Computed values

Compound & Symmetry & Functional & Remark & Electron effective mass [m₀] \\
\hline
CaMg5As4 & P-3m1 & r²SCAN-L & - & 0.39 \\
Cu2GaBS4 & I-42m & PBEsol & doubtful & 0.22 \\
BaSrAuO₂I & C2/m & PBEsol & doubtful & 0.62 \\
ordered Ba₀.₈₇₅Sr₀.₁₂₅Si₂ & Pm & PBEsol & - & 0.35 \\
Na₃Ir₃Se₅S & Cm & PBEsol & doubtful & 0.28 \\
CdB2GeO6 & R-3 & PBEsol & - & 0.48 \\
RbNa₂BN₂ & I4/mmm & r2SCAN & - & 0.40 \\
KRbLaSbSe₄ & P2/m & LDA & - & 0.26 \\
ZnCd2Al2Te6 & P1 & SG4 & - & 0.15 \\
CsRbK₂Au₂Bi₂ & Pm & r2SCAN & - & 0.27 \\
KNaYScS₄ & P2/m & r²SCAN+D3(BJ) & doubtful & 0.69 \\
ZnSiN₂ & I-42d & PBEsol & - & 0.35 \\
Rb₂K₂Na₄SeS₃ & I4mm & r2SCAN & - & 0.30 \\
Sc₂SSe₂ & R-3m & rVV10 & - & 0.57 \\
BaSrHgP₂ & Cmc2₁ & mBEEF & - & 0.24 \\
AgNaSn₂F₆ & R3 & SCAN+rVV10 & - & 0.78 \\
Al₂CS & P-4m2 & PBEsol & - & 0.26 \\
Ba₂SeH₂ & P-3m1 & HSE06 & - & 0.64 \\
In₄GaP₄As & Imm2 & r2SCAN & - & 0.07 \\
ordered Si₁.₅Ge₁.₅N₄ & R-3m & PBEsol & - & 0.37 \\
NaPS & P2₁/m & HSE06 & - & 0.35 \\
B₅N₃PAs & Imm2 & r²SCAN+SOC & - & 0.34 \\
MgAg₂SiS₄ & P-42m & r2SCAN & - & 0.37 \\
Ac₄N₂Se₂O & Cm & PBEsol & doubtful & 0.89 \\
Na₂TlNbO₄ & I-42m & r2SCAN & - & 0.65 \\
InGa₄PAs₄ & R3m & HSEsol & - & 0.07 \\
Ba₂SeS₂ & Cmc2₁ & MS1 & doubtful & 0.53 \\
YSO & Cmce & HSE06 & - & 0.51 \\
Y₂AlInBr₈ & P-1 & LDA & doubtful & 0.89 \\
SrIn₂SnO₆ & R-3 & LDA & - & 0.32 \\
KBaSeBr & P4/mmm & LDA & - & 0.41 \\
B₇NAs₆ & I-4m2 & GFN1-xTB (tight binding) & - & 0.31 \\